First-principles data

[rev-vdW-DF2] clean Cu(100) single-crystal surface, ordered monolayer of the carboxylic acid C12H25NO2 (R-COOH → RCOO* + ½ H2, R = 11-aminoundecyl), 3.94 × 10¹⁴ molecules/cm², 1 per cell (remark: this kind of calculation missed its lab check; such tilts were far too large): tilt of the tails from the surface normal = 48 degrees
[rev-vdW-DF2] clean Ta(110) single-crystal surface, ordered monolayer of the carboxylic acid C12H24O2 (R-COOH → RCOO* + ½ H2, R = undecyl), 4.35 × 10¹⁴ molecules/cm², 1 per cell (remark: this kind of calculation missed its lab check; such tilts were far too large; a carboxylate has bent over, and binds through its carbon too): tilt of the tails from the surface normal = 38 degrees